Computed values

Crystal, Space group, System, Functional, Remark, Result
"indium zinc oxide (amorphous, 5 In per 1 Zn)", -, "In atom (bonded to 4 O; 3.24 Å from the defect) at an O vacancy (charge +2; the missing O was bonded to 3 In; nearest metals In at 2.3 Å, In at 2.5 Å, In at 2.8 Å, In at 3.2 Å and In at 3.2 Å)", HSE06 on r²SCAN geometries, "such values missed their lab check, which had only other elements; a learned potential made the glass", ¹¹⁵In NQCC (C_Q) 280 MHz
"indium gallium oxide (amorphous, 2 In per 1 Ga)", -, O atom (of those within 4 Å) whose 1s level changes most at an O vacancy (charge 0), r²SCAN with a full core hole, such values missed their lab check; a learned potential made the glass; some sites may ionize in a larger cell; some sites aren't minima in HSE06; some sites include a lasting rearrangement of the glass, "O K-edge absorption onset averaged over the 8 sites bonded to 3 In and 1 Ga (0.25 Mb threshold, 1 eV broadening, calibrated to the measured ZnO peak) 531.55 eV; 3-site average of the K-shell photoabsorption threshold E_th of O in 4-fold In coordination (0.25 Mb crossing, 1 eV smearing, calibrated to the experimental ZnO peak position) 531.19 eV; O K-edge absorption onset averaged over the 5 sites bonded to 1 In and 2 Ga (0.25 Mb threshold, 1 eV broadening, calibrated to the measured ZnO peak) 532.13 eV; E_centroid (O K-edge XAS, 528–548 eV, 1 eV broadening, calibrated to expt. ZnO peak, avg. of 29 sites) 538.43 eV; centre of gravity of the oxygen K-edge X-ray absorption from 528 to 548 eV, with 1 eV broadening and the energy scale set by the measured ZnO peak, smallest of 29 site values 537.68 eV; O K-edge XANES centroid energy (max. of 29 sites, range 528–548 eV, broadening 1 eV, calibrated to the expt. ZnO peak) 538.86 eV"
protolytic elimination of HBr from ScBr3 + CH3CH2OH to form Sc(CH3CH2O)Br2 in the gas phase, -, -, ωB97X-D3(BJ), -, length of the new scandium–oxygen bond in the first reaction product 1.81 Å; Mayer bond order (MBO) of the newly formed Sc–O bond in the first product 1.07; Hirshfeld charge q(Sc) in the first product 0.67 e; new H–Br bond length in the second product 1.42 Å; BO_Mayer(H–Br) of the new bond in product 2 0.99
gaseous Ti(SiH3)4, -, name: tetrakis(silyl)titanium, G0W0@ωB97X-D3(BJ)//ωB97X-D3(BJ), not checked against measurements, "IE of occupied level 1, numbered from the top with degenerate levels merged 9.1 eV; IE of occupied level 2, numbered from the top with degenerate levels merged 10.5 eV; IE of occupied level 3, numbered from the top with degenerate levels merged 12.5 eV; IE of occupied level 4, numbered from the top with degenerate levels merged 17.5 eV; IE of occupied level 5, numbered from the top with degenerate levels merged 17.8 eV"
surface obtained by adding 13.5 F atoms per nm² to pristine Si(100) with tilted dimers in p(2×2) order, -, "one impact of a neutral 25 eV Kr atom, incident along the normal, on a line that passes 0.72 Å from F 1.0 Å above the top and 1.81 Å from Si 0.2 Å below the top, slab at 0 K, depths below the host's highest atom, negative above it", r²SCAN molecular dynamics, "the total energy wasn't well conserved; one trajectory, not a mean", projectile's kinetic energy 1.3 fs into the simulation 25.01 eV; projectile's kinetic energy 9.8 fs into the simulation 24.90 eV; projectile's kinetic energy 18.5 fs into the simulation 23.58 eV; projectile's kinetic energy 27.7 fs into the simulation 17.15 eV; projectile's kinetic energy 29.8 fs into the simulation 15.26 eV; projectile's kinetic energy 40.2 fs into the simulation 9.09 eV
amorphous 2:1:2 indium-gallium-zinc oxide, -, "O atom (bonded to 2 In and 1 Ga; 3.22 Å from the defect) at an O vacancy (charge 0; the missing O was bonded to 1 In, 1 Ga and 1 Zn; nearest metals Ga at 1.6 Å, In at 1.6 Å, Zn at 2.0 Å, In at 3.3 Å and Zn at 3.4 Å)", DFT-r2SCAN, not checked against measurements; a learned potential made the glass; with the core hole its sign may differ, initial-state O 1s binding energy relative to the average for oxygen in the defect-free film -0.16 eV; initial-state chemical shift of the O 1s XPS binding energy from the same atom's defect-free value -0.14 eV
P on Si's site with added H near the interface of HfO2/SiO2 on Si(001), -, "7.2 Å into the Si from interface 1, the upper (001) face of Si against SiO2", TASK, one site in one model; the passivant doesn't stay bonded at the defect; the same calculation in HSE06 missed its lab check, (+2/0) charge transition level above the Si VBM 0.09 eV
one gallium atom incorporated substitutionally on the tantalum sublattice 3.7 Å beneath the epsilon-TaN(10-11) surface terminated by nitrogen, -, -, r²SCAN+rVV10 on rescaled rev-vdW-DF2 geometries, the same calculation in rev-vdW-DF2 missed its lab check on pure metals, formation energy of substitutional Ga at the Ta site relative to GaH3(g) − 3/2 H2(g) and Ta(s) 2.88 eV
α-Al2O3, "R-3c, No. 167", "carbon-zirconium pair (C_Al–Zr_Al), charge +1, spin 1/2, about C3 symmetry, nucleus: C with 3 O at 1.39 Å, part of the defect and with the most spin", r²SCAN on HSE06 geometries, this charge is never the stable one, N↑ − N↓ in the atom's Voronoi cell 0.681 electrons
"1,3-cyclopentadiene on Ni2Al3(10-11) with Al termination", -, -, r²SCAN+rVV10//rev-vdW-DF2, the same calculation in rev-vdW-DF2 missed its lab check on binding energies, harmonic free energy of adsorption at 10 Pa and 200 °C -0.77 eV; harmonic free energy of adsorption at 10 Pa and 300 °C -0.49 eV; harmonic free energy of adsorption at 10 Pa and 400 °C -0.21 eV
a Ga vacancy near the interface of Si3N4 on the polar faces of Al0.25Ga0.75N, -, "3.2 Å into the Al0.25Ga0.75N from interface 1, the metal face, (0001), of Al0.25Ga0.75N against Si3N4, at a site bonded to 4 N", HISS, one site in one model; a metastable level in HSE06; the defect moves or rebonds away from this site; includes a wider rearrangement of the stack; a broken-symmetry spin state; the same calculation in HSE06 missed its lab check, (+2/+1) charge transition level above the VBM of Al0.25Ga0.75N 0.56 eV
Ga3≡N• dangling bond near the SiO2/polar GaN interfaces, -, "0.9 Å into the GaN from interface 2, the N face, (000-1), of GaN against SiO2, total charge 0, reaction: N-H + H′2 → N-H′ + HH′", r²SCAN+rVV10, one path at one site in one model; not checked against measurements, initial state (IS) energy with the noninteracting neutral passivated defect and H2 gas molecule as the reference -0.10 eV; relative energy of the transition structure (zero: neutral passivated defect alone + gaseous H2) 2.33 eV; final-state energy relative to the isolated neutral passivated site and gas-phase H2 -0.10 eV